Simulation summary

tantalum vanadium carbide Ta4V2C3 in No. 156, Mn incorporated on the Ta sublattice (Mn(Ta)) (site 3 of 4), sublattice concentration 1/16 by DFT (PBEsol) -> ΔE_sub 1.31 eV
Cu3PSe4 in Pmn21, Sn substituting for Cu (site 1 of 2), 1 in 12 by DFT (LDA) (remark: doubtful: it includes the strain energy of another functional's geometry) -> ΔE_sub 0.59 eV
rubidium beryllium iodide RbBeI3 in No. 12, Br incorporated on the I sublattice (Br(I)) (3-fold site), sublattice concentration 1/18 by DFT (PBEsol) -> ΔE_sub -0.60 eV
Ti2Pt2Se7Te in No. 6, Ga incorporated on the Pt sublattice (Ga(Pt)) (next to 5 Se and 1 Te), sublattice concentration 1/4 by r²SCAN+rVV10 -> ΔE_sub 0.23 eV
2H-NbS2 in No. 194, Ir incorporated on the Nb sublattice (Ir(Nb)), sublattice concentration 1/8 by rev-vdW-DF2 (remark: doubtful: it includes the strain energy of another functional's geometry) -> ΔE_sub 1.82 eV
lanthanum molybdenum selenide LaMo6Se8 in No. 148, Br incorporated on the Se sublattice (Br(Se)) (4-fold site), sublattice concentration 1/16 by MACE-MPA-0 (machine-learned potential) -> ΔE_sub 0.56 eV
La-Rh-In compound LaRhIn2 in No. 63, Co incorporated on the Rh sublattice (Co(Rh)), sublattice concentration 1/8 by DFT (PBEsol) -> ΔE_sub 1.23 eV
indium gallium phosphide In6GaP7 in No. 1, Se incorporated on the P sublattice (Se(P)) (site 2 of 4), sublattice concentration 1/14 by r²SCAN+rVV10 (remark: doubtful) -> ΔE_sub 0.38 eV
CoTe in P4/nmm, Br substituting for Te, 1 in 16 by PET-OMat-S (machine-learned potential) (remark: doubtful: it includes the strain energy of another functional's geometry) -> ΔE_sub 0.62 eV
La-Pt-Zn compound LaPt4Zn in No. 216, Ag incorporated on the Pt sublattice (Ag(Pt)), sublattice concentration 1/16 by TM (remark: doubtful: it includes the strain energy of another functional's geometry) -> ΔE_sub 1.06 eV
Ti-Ir-Co compound TiIrCo2 in No. 123, Hf incorporated on the Ti sublattice (Hf(Ti)), sublattice concentration 1/8 by r²SCAN+SOC -> ΔE_sub 0.24 eV
Sb2S2Se in C2/m, P substituting for S (3-fold site), 1 in 12 by rVV10 -> ΔE_sub 1.44 eV
iron silicide Fe11Si5 in No. 221, Ga incorporated on the Fe sublattice (Ga(Fe)) (next to 8 Fe), sublattice concentration 1/22 by DFT (PBEsol) -> ΔE_sub -0.04 eV
Sc-Rh-Pt-Ga compound Sc4Rh2PtGa in No. 166, Zn incorporated on the Ga sublattice (Zn(Ga)), sublattice concentration 1/4 by r²SCAN+SOC (remark: doubtful: it includes the strain energy of another functional's geometry) -> ΔE_sub 0.39 eV
Nb2Mo2S3Se5 in No. 156, Ta incorporated on the Nb sublattice (Ta(Nb)) (site 2 of 2), sublattice concentration 1/6 by r²SCAN+rVV10 -> ΔE_sub 0.11 eV
In4Ga2N5As in No. 1, Pb incorporated on the Ga sublattice (Pb(Ga)) (4-fold site), sublattice concentration 1/4 by hybrid DFT (HSE06) -> ΔE_sub 1.68 eV